Formula, Space group, Case, Method, Remark, Result
Zr4Pt2NiPd, P1, P1 order with 67% unlike pairs, PET-OMat-S (machine-learned potential), -, transverse elastic wave velocity in the polycrystal 2.095 km s⁻¹; Debye temperature from elastic constants 265.0 K
orthorhombic La4AsPTe2, #25, biaxially strained by -2% in the (001) plane, r²SCAN, -, d_max from As to its first coordination shell 3.103 Å; lattice strain Δd/d0 of the (001) planes 1.599 %
orthorhombic CrTa7, #47, -, PBEsol, -, calculated energy gap 0.00 eV
rhombohedral Ti2WSi2C5, #160, -, r²SCAN, -, lattice parameter along the a axis 3.180 Å; c lattice constant 41.00 Å; ρ_calc 5.492 g/cm³; mean NN distance 1.943 Å
monoclinic CBr4, -, pressurized to 4 GPa, r²SCAN+D3(BJ), -, minimum optical phonon frequency ω_min at the Γ point (imaginary modes negative) 23.28 1/cm
cubic ZnPd4La, #216, -, LDA, doubtful: it includes the strain energy of another functional's geometry, E_f -0.56 eV atom⁻¹
tetragonal Cu4Zr6ScY, #107, -, MACE-MPA-0 (machine-learned potential), -, volume per atom 20.2 Å³ per atom
cubic NiLiRb2F6, #225, -, TASK, -, DOS near EF (about ±0.2 eV) 0.468 states/eV per atom; near-EF spin polarization 100 %; maximum local spin moment 0.959 μB
cubic Ag, #229, uniaxial strain ε = +3.6% along [001], LDA, -, DOS near EF (about ±0.2 eV) 0.281 states/eV per atom; mean carrier speed at the Fermi energy 13.73 10⁵ m/s; tension-positive uniaxial stress -1.291 GPa
orthorhombic Na2BrI, #74, -, HSE06, -, E_f -1.59 eV atom⁻¹
monoclinic ZnCu2SiO4, #12, -, HSE06, -, calculated minimum direct band gap 3.123 eV
Cu9In2Ge, I4/mmm, I4/mmm order with 56% unlike pairs, PBEsol, -, volume per atom 13.1 Å³ per atom